Simulation summary

hydroxylated m-HfO2(-111), OH_t = 2.3 nm⁻² and OH_br = 2.3 nm⁻² (t = terminal, br = bridging), reaction O-H* + TaCl5 → O-TaCl4* + HCl (first ligand exchange), 1.31 nm² cell by transition-state theory on RPBE//r2SCAN+rVV10 (remark: r2SCAN+rVV10 missed its lab check on barriers; other bonds change too; the products lie above the transition state; the saddle may be that of another motion) => base-10 logarithm of the rate constant (s⁻¹) at 100 °C, with the adsorbed state as the initial state -2.1, base-10 logarithm of the rate constant (s⁻¹) at 200 °C, with the adsorbed state as the initial state 1.2, base-10 logarithm of the rate constant (s⁻¹) at 300 °C, with the adsorbed state as the initial state 3.3, base-10 logarithm of the rate constant (s⁻¹) at 400 °C, with the adsorbed state as the initial state 4.8
clean strained-Si (001) surface (2×1, −3.0% in-plane strain), reaction Si2H6(g) → Si2H5* + H* (dissociative adsorption) at the two atoms of one dimer (bare Si and bare Si), 2.22 nm² cell by transition-state theory on HSE06-D3(BJ)//r2SCAN+rVV10 (remark: r2SCAN+rVV10 missed its lab check on barriers) => base-10 logarithm of the rate constant (s⁻¹) at 1000 °C, with the adsorbed state as the initial state 10.6
hydroxylated α-cristobalite SiO2(101) with 4.9 single silanols per nm², reaction O-SiMe3* + AlCl3 → O-AlCl2* + SiMe3Cl (inhibitor's displacement; following O-H* + SiMe3(NMe2) → O-SiMe3* + HNMe2; the grafted Si is bonded to one O of the surface), 1.63 nm² cell by transition-state theory on HSE06-D3(BJ)//r2SCAN+rVV10 (remark: not checked against measurements; a higher saddle may lie on the way; other bonds change too) => base-10 logarithm of the rate constant (s⁻¹) at 100 °C, with the adsorbed state as the initial state -6.6, base-10 logarithm of the rate constant (s⁻¹) at 200 °C, with the adsorbed state as the initial state -2.6, base-10 logarithm of the rate constant (s⁻¹) at 300 °C, with the adsorbed state as the initial state -0.1, base-10 logarithm of the rate constant (s⁻¹) at 400 °C, with the adsorbed state as the initial state 1.7
H-covered GaN(0001), strained by +3.0% in its plane, reaction H* + H* → H2(g) (recombinative desorption) at two neighbouring top atoms (Ga-H and Ga-H), H on three top atoms in four, 1.11 nm² cell by transition-state theory on r2SCAN+rVV10 (remark: this method missed its lab check on barriers) => log10(k/s⁻¹) at 700 °C 2.0, log10(k/s⁻¹) at 900 °C 4.2, log10(k/s⁻¹) at 1100 °C 5.7
otherwise adsorbate-free Ge(001)-(2×1), reaction BH* → B* + H* (decomposition of an adsorbed fragment; the group's H moves to a surface Ge atom that is bonded to its site) bridging neighbouring atoms of two dimers in one row (Ge and Ge), 2.56 nm² cell by transition-state theory on r2SCAN+rVV10 (remark: this method missed its lab check on barriers; a higher saddle may lie on the way; other bonds change too; the surface rearranged as it relaxed) => log10(k/s⁻¹) at 300 °C -3.2, log10(k/s⁻¹) at 400 °C -0.7, log10(k/s⁻¹) at 500 °C 1.1
clean GaSb(110), reaction As (adatom) + Sb (top layer) → As (top layer) + Sb (adatom) (an adatom's exchange into the top layer), 1.58 nm² cell by transition-state theory on RPBE//r2SCAN+rVV10 (remark: not checked against measurements; a lower path may exist) => log10(k/s⁻¹) at 400 °C 7.6, log10(k/s⁻¹) at 550 °C 8.4, log10(k/s⁻¹) at 700 °C 9.0
fivefold site of ScF3(100), ligand transfer F* + Hacac → acac* + HF, which hands acac to a top Sc atom (originally bonded to 5 F), 1.62 nm² cell by transition-state theory on rev-vdW-DF2//r2SCAN+rVV10 (remark: r2SCAN+rVV10 missed its lab check on barriers; a higher saddle may lie on the way; a lower path may exist; the products lie above the transition state) => base-10 logarithm of the forward rate constant in s⁻¹ at 150 °C, with the adsorbed state as the initial state 1.4, base-10 logarithm of the forward rate constant in s⁻¹ at 250 °C, with the adsorbed state as the initial state 3.4, base-10 logarithm of the forward rate constant in s⁻¹ at 350 °C, with the adsorbed state as the initial state 4.8
clean strained-Si (001) surface (2×1, +1.5% in-plane strain), reaction P (second layer) + Si (top layer) → P (top layer) + Si (second layer) (direct exchange between the top two layers; the two bonded atoms swap places directly, with no adatom or vacancy to help), 2.44 nm² cell by transition-state theory on HSE06-D3(BJ)//r2SCAN+rVV10 (remark: not checked against measurements; a bare dimer is flat rather than buckled in some state; a higher saddle may lie on the way; its electronic state is in doubt; on this stretched face a flat dimer may be lower) => log10(k/s⁻¹) at 400 °C 1.3, log10(k/s⁻¹) at 600 °C 4.0, log10(k/s⁻¹) at 800 °C 5.7, log10(k/s⁻¹) at 1000 °C 6.9
4H-SiC(0001) passivated with hydrogen except at the sites involved, reaction CH3* + H* → CH2* + H2(g) (elimination from an adsorbed fragment; the group's H leaves with the other site's H, and its C atom bonds to that site) at two neighbouring top atoms (Si-CH3 and Si-H), 0.98 nm² cell by transition-state theory on RPBE//r2SCAN+rVV10 (remark: not checked against measurements) => log10 of the barrier-crossing rate constant (k in s⁻¹) at 1100 °C 0.2, log10 of the barrier-crossing rate constant (k in s⁻¹) at 1350 °C 2.2, log10 of the barrier-crossing rate constant (k in s⁻¹) at 1600 °C 3.7
β-Si3N4(0001) terminated with 6.0 NH2 and 6.0 NH groups per nm², reaction N-H* + SiCl4 → N-SiCl3* + HCl (first ligand exchange), 1.50 nm² cell by transition-state theory on ωB97M-V//r2SCAN+rVV10 (remark: r2SCAN+rVV10 missed its lab check on barriers; a lower path may exist) => base-10 logarithm of the rate constant (s⁻¹) at 300 °C, with the adsorbed state as the initial state 11.4, base-10 logarithm of the rate constant (s⁻¹) at 400 °C, with the adsorbed state as the initial state 11.6
β-ZrF4(-111), ligand transfer F* + Si(CH3)4 → CH3* + SiF(CH3)3, which hands CH3 to a top Zr atom (originally bonded to 6 F), 1.80 nm² cell by transition-state theory on ωB97M-V//r2SCAN+rVV10 (remark: r2SCAN+rVV10 missed its lab check on barriers) => base-10 logarithm of the forward rate constant in s⁻¹ at 150 °C, with the adsorbed state as the initial state -10.9, base-10 logarithm of the forward rate constant in s⁻¹ at 250 °C, with the adsorbed state as the initial state -6.6, base-10 logarithm of the forward rate constant in s⁻¹ at 350 °C, with the adsorbed state as the initial state -3.7
otherwise clean silicon(001)-2×1 with one arsenic atom in the nearest like top site not bonded to the site, reaction Cl* + H* → HCl(g) (recombinative desorption) at the two atoms of one dimer (Si-Cl and Si-H), 2.36 nm² cell by transition-state theory on RPBE//r2SCAN+rVV10 (remark: r2SCAN+rVV10 missed its lab check on barriers; the products lie above the transition state; the saddle may be that of another motion) => log10(k/s⁻¹) at 400 °C -4.0, log10(k/s⁻¹) at 600 °C 0.3, log10(k/s⁻¹) at 800 °C 3.0, log10(k/s⁻¹) at 1000 °C 4.9
(0001)-oriented α-Al2O3 with a hydroxylated surface, 15.3 bridge-bonded OH per nm², reaction O-H* + O-MoF5* → (O)2MoF4* + HF (later ligand exchange; following O-H* + MoF6 → O-MoF5* + HF; the grafted Mo is bonded to one O of the surface), 1.37 nm² cell by transition-state theory on rev-vdW-DF2//r2SCAN+rVV10 (remark: r2SCAN+rVV10 missed its lab check on barriers; a higher saddle may lie on the way; a lower path may exist) => log10(k/s⁻¹) at 100 °C -6.7, log10(k/s⁻¹) at 200 °C -2.9, log10(k/s⁻¹) at 300 °C -0.4, log10(k/s⁻¹) at 400 °C 1.4
adsorbate-free AlN(10-10), reaction Ge (adatom) + Al (top layer) → Ge (top layer) + Al (adatom) (an adatom's exchange into the top layer), 1.23 nm² cell by transition-state theory on rev-vdW-DF2//r2SCAN+rVV10 (remark: not checked against measurements) => log10(k/s⁻¹) at 1100 °C 4.6, log10(k/s⁻¹) at 1350 °C 5.8, log10(k/s⁻¹) at 1600 °C 6.8
Si0.5Ge0.5(100)-(2×1), with one H on each dimer atom, etch step (*Ge)2GeF2 + HF(g) + H2O(g) → (*Ge)GeF3 + *GeH + H2O(g) (HF breaking the Ge-Ge back bond, with H2O as the proton's relay; once the site has reacted with 1 HF), 1.22 nm² cell by transition-state theory on HSE06-D3(BJ)//r2SCAN+rVV10 (remark: r2SCAN+rVV10 missed its lab check on barriers; one random arrangement of the alloy) => base-10 logarithm of the forward rate constant in s⁻¹ at 25 °C, with the adsorbed state as the initial state -17.4, base-10 logarithm of the forward rate constant in s⁻¹ at 250 °C, with the adsorbed state as the initial state -4.8, base-10 logarithm of the forward rate constant in s⁻¹ at 600 °C, with the adsorbed state as the initial state 2.0
otherwise H-covered Si(001)-2×1, with one Sb atom just under the site, reaction Cl* + H* → HCl(g) (recombinative desorption) at the two atoms of one dimer (Si-Cl and Si-H), 2.36 nm² cell by transition-state theory on rev-vdW-DF2//r2SCAN+rVV10 (remark: r2SCAN+rVV10 missed its lab check on barriers) => log10(k/s⁻¹) at 400 °C -0.1, log10(k/s⁻¹) at 600 °C 3.0, log10(k/s⁻¹) at 800 °C 5.0, log10(k/s⁻¹) at 1000 °C 6.4
clean Si(001)-(2×1) with a subsurface Sn atom under the reaction site, reaction GeH4(g) → GeH3* + H* (dissociative adsorption) at the two atoms of one dimer (bare Si and bare Si), 2.36 nm² cell by transition-state theory on HSE06-D3(BJ)//r2SCAN+rVV10 (remark: r2SCAN+rVV10 missed its lab check on barriers) => base-10 logarithm of the rate constant (s⁻¹) at 800 °C, with the adsorbed state as the initial state 10.9, base-10 logarithm of the rate constant (s⁻¹) at 1000 °C, with the adsorbed state as the initial state 11.1
amorphous InGaZnO4 with 6.9×10¹⁴ OH/cm², reaction O-H* + O-SiH3* → (O)2SiH2* + H2 (later ligand exchange; following O-H* + SiH3(NiPr2) → O-SiH3* + HNiPr2; the grafted Si is bonded to one O of the surface), 1.16 nm² cell by transition-state theory on ωB97M-V//r2SCAN+rVV10 (remark: r2SCAN+rVV10 missed its lab check on barriers; a higher saddle may lie on the way; may be largely strain; one patch of a glass that a learned potential made) => log10(k/s⁻¹) at 100 °C -5.1, log10(k/s⁻¹) at 200 °C -1.7, log10(k/s⁻¹) at 300 °C 0.5, log10(k/s⁻¹) at 400 °C 2.1
amorphous Ta2O5 with 4.7×10¹⁴ OH/cm², reaction O-H* + AlEt3 → O-AlEt2* + C2H6 (first ligand exchange), 1.27 nm² cell by transition-state theory on HSE06-D3(BJ)//r2SCAN+rVV10 (remark: r2SCAN+rVV10 missed its lab check on barriers; one patch of a glass that a learned potential made) => base-10 logarithm of the rate constant (s⁻¹) at 100 °C, with the adsorbed state as the initial state 6.6, base-10 logarithm of the rate constant (s⁻¹) at 200 °C, with the adsorbed state as the initial state 7.6, base-10 logarithm of the rate constant (s⁻¹) at 300 °C, with the adsorbed state as the initial state 8.3, base-10 logarithm of the rate constant (s⁻¹) at 400 °C, with the adsorbed state as the initial state 8.7
hydroxylated (001) surface of monoclinic ZrO2, bearing 7.5 bridging OH groups per square nanometre, reaction O-H* + Ti(OiPr)4 → O-Ti(OiPr)3* + iPrOH (first ligand exchange), 1.07 nm² cell by transition-state theory on r2SCAN+rVV10 (remark: this method missed its lab check on barriers; crowded by its periodic images; the products lie above the transition state) => base-10 logarithm of the rate constant (s⁻¹) at 100 °C, with the adsorbed state as the initial state 10.9, base-10 logarithm of the rate constant (s⁻¹) at 200 °C, with the adsorbed state as the initial state 11.2, base-10 logarithm of the rate constant (s⁻¹) at 300 °C, with the adsorbed state as the initial state 11.4, base-10 logarithm of the rate constant (s⁻¹) at 400 °C, with the adsorbed state as the initial state 11.5
otherwise hydrogen-covered Si0.75Ge0.25(001)-(2×1) surface, reaction SiHCl3(g) → SiHCl2* + Cl* (dissociative adsorption) at the two atoms of one dimer (bare Si and bare Si), 2.41 nm² cell by transition-state theory on r2SCAN+rVV10 (remark: this method missed its lab check on barriers; one random arrangement of the alloy) => base-10 logarithm of the rate constant (s⁻¹) at 800 °C, with the adsorbed state as the initial state 10.9, base-10 logarithm of the rate constant (s⁻¹) at 1000 °C, with the adsorbed state as the initial state 11.1
hydroxylated (110) face of rutile SnO2 with 4.7 terminal OH and 4.7 bridging OH per nm², reaction O-GaMe2* + H2O → O-GaMe(OH)* + CH4 (co-reactant's ligand exchange; following O-H* + GaMe3 → O-GaMe2* + CH4; the grafted Ga is bonded to one O and one OH of the surface), 1.29 nm² cell by transition-state theory on HSE06-D3(BJ)//r2SCAN+rVV10 (remark: r2SCAN+rVV10 missed its lab check on barriers; sensitive to the slab's thickness) => base-10 logarithm of the rate constant (s⁻¹) at 300 °C, with the adsorbed state as the initial state 2.3, base-10 logarithm of the rate constant (s⁻¹) at 400 °C, with the adsorbed state as the initial state 4.0
clean InP(110), reaction Zn(CH3)2(g) → ZnCH3* + CH3* (dissociative adsorption; ZnCH3 goes to the P atom and CH3 to the In atom) at two top atoms that surface each other across a trough (bare In and bare P), 1.47 nm² cell by transition-state theory on r2SCAN+rVV10 (remark: this method missed its lab check on barriers) => base-10 logarithm of the rate constant (s⁻¹) at 400 °C, with the adsorbed state as the initial state 11.4, base-10 logarithm of the rate constant (s⁻¹) at 550 °C, with the adsorbed state as the initial state 11.7, base-10 logarithm of the rate constant (s⁻¹) at 700 °C, with the adsorbed state as the initial state 12.0